{"formula": "HfBa₂O₄", "sg": "I4/mmm, No. 139", "xc": "r²SCAN, of the electrons alone, at long wavelengths", "n_max − n_min": 0.026, "refractive index (RI)": 2.018}
{"formula": "MoCa₃O₆", "sg": "R-3, No. 148", "xc": "HSE06, of the electrons alone, at long wavelengths", "n_max − n_min": 0.042, "refractive index (RI)": 1.925}
{"formula": "sodium ozonide", "sg": "Imm2, No. 44", "xc": "HSE06, on the structure from r²SCAN+U, of the electrons alone, at long wavelengths", "n_max − n_min": 0.416, "refractive index (RI)": 1.522}
{"formula": "BaMg2S3", "sg": "Cmcm", "xc": "r²SCAN, of the electrons alone, at long wavelengths", "n_max − n_min": 0.020, "refractive index (RI)": 2.166}